DFT results

Within LDA on r²SCAN+rVV10 geometries, an unsupported 6-cation-layer slab model of the (100) surface of cubic fluorite CeO₂ (Fm-3m) (each surface carrying 1 added HF per 29 Å²) (remark: not checked against measurements) is found to have a surface formation energy (mean of both faces, relative to the crystal and free HF at 0 K) of 0.5 J/m², an energy referenced to the cubic fluorite bulk (Fm-3m) and gaseous HF at 0 K of 158.5 meV per cation and an E_ads per HF on the clean slab (negative if exothermic) of -2.565 eV.
Within LDA on r²SCAN+rVV10 geometries, a free-standing (010) film of 6 cation layers cut from polar orthorhombic (Pca21) ZrO2 (polar axis c, 1×2 cell, bare) (remark: not checked against measurements; it may have no barrier to the lower form; only metastable) is found to have a surface formation energy (mean of both faces) of 1.9 J/m², an excess energy over the monoclinic bulk crystal (space group P21/c) of 583.9 meV per cation and a vacuum-level difference ΔE_vac between the two sides (absolute value) of 0.65 eV.
a free-standing (010) film of 5 cation layers cut from monoclinic (P21/c) Hf0.5Zr0.5O2 (Hf and Zr in alternate planes, bare) was studied in PBEsol on r²SCAN+rVV10 geometries (remark: not checked against measurements), where its surface formation energy (mean of both faces) equals 1.4 J/m², its excess energy over the monoclinic bulk crystal (space group P21/c) equals 465.0 meV per cation and its vacuum-level difference ΔE_vac between the two sides (absolute value) equals 0.01 eV.
the (597) nickel disilicide surface (bulk-terminated fluorite, (111)-vicinal surface with full Si-Ni-Si triple-layer terraces, most stable edge termination (PBEsol, μ midway between its limits), lowest-CN atom Si with CN = 5, stoichiometric step) was studied in DFT-PBEsol (remark: not checked against measurements), where its surface formation energy equals 1.4 J/m².
a freestanding (0001)-oriented film of wurtzite GaN (P63mc, 6 cation layers thick) (2×2 lateral cell, N³⁻-rich positive face and N³⁻-deficient negative face, 1 ions each per 35 Å² cell) was studied in LDA on r²SCAN+rVV10 geometries (remark: not checked against measurements; unsure, as the film's gap is nearly or fully closed in r2SCAN+rVV10), where its surface formation energy (mean of both faces) equals 2.8 J/m², its total energy minus that of bulk wurtzite (B4, P63mc) equals 518.7 meV per cation, its per-pair energy of adding charges to the surfaces of the bare film (negative means energetically favourable) equals -1.685 eV and its vacuum level (VL) offset of the +P face with respect to the −P face equals -1.05 eV.
a (100) slab in vacuum with 8 cation layers cleaved from bulk rock-salt MgO (space group Fm-3m) (2×2 supercell, 4 HF adsorbed on each surface per 35 Å² cell) was studied in LDA on r²SCAN+rVV10 geometries (remark: not checked against measurements), where its surface formation energy (mean of both faces, relative to the crystal and free HF at 0 K) equals -2.0 J/m² and its energy of formation from bulk rock-salt (Fm-3m) and free HF at 0 K equals -272.4 meV per cation.
Within LDA on r²SCAN+rVV10 geometries, a slab model of the orthorhombic Pca21 HfO₂ (001) surface (free-standing, 4 cation layers) (P_s along c, 1×2 surface mesh, O²⁻ added to and removed from the positive and negative faces respectively, 1 each per 52 Å² cell) (remark: not checked against measurements; it may have no barrier to the lower form; only metastable) is found to have a surface formation energy (mean of both faces) of 2.2 J/m², an excess energy over the monoclinic bulk crystal (space group P21/c) of 942.4 meV per cation and a vacuum level (VL) offset of the +P face with respect to the −P face of -0.83 eV.